DFT results

Formula, Space group, Method, Result
SnInIrCa, C2/m, r2SCAN meta-GGA, Im ε_inter at ħω = 3 eV 12; Im ε_inter at ħω = 5 eV 7.1
Zn2AuCa5, I4/mcm, r2SCAN meta-GGA, Im ε_inter at ħω = 0.5 eV 76; Im ε_inter at ħω = 0.75 eV 48; Im ε_inter at ħω = 1 eV 37; Im ε_inter at ħω = 1.25 eV 26; Im ε_inter at ħω = 1.5 eV 15; Im ε_inter at ħω = 2 eV 9.2
Pt2Fe3, P4/mmm, r2SCAN meta-GGA, Im ε_inter at ħω = 3 eV 17; Im ε_inter at ħω = 5 eV 6.9
Cu6Pd6Y, Immm, r2SCAN meta-GGA, Im ε_inter at ħω = 0.5 eV 79; Im ε_inter at ħω = 0.75 eV 32; Im ε_inter at ħω = 1 eV 22; Im ε_inter at ħω = 1.25 eV 24; Im ε_inter at ħω = 1.5 eV 26; Im ε_inter at ħω = 2 eV 18
In2Ag4La, I4/mmm, r2SCAN meta-GGA, Im ε_inter at ħω = 3 eV 12; Im ε_inter at ħω = 5 eV 4.2
Ru2WAl, Fm-3m, r2SCAN meta-GGA, Im ε_inter at ħω = 0.5 eV 28; Im ε_inter at ħω = 0.75 eV 25; Im ε_inter at ħω = 1 eV 17; Im ε_inter at ħω = 1.25 eV 11; Im ε_inter at ħω = 1.5 eV 10; Im ε_inter at ħω = 2 eV 16
HfB, Cmcm, r2SCAN meta-GGA, Im ε_inter at ħω = 3 eV 8.7; Im ε_inter at ħω = 5 eV 10
AgMgP, P63/mmc, r2SCAN meta-GGA, Im ε_inter at ħω = 0.5 eV 7.4; Im ε_inter at ħω = 0.75 eV 7.3; Im ε_inter at ħω = 1 eV 7.9; Im ε_inter at ħω = 1.25 eV 6.0; Im ε_inter at ħω = 1.5 eV 7.0; Im ε_inter at ħω = 2 eV 16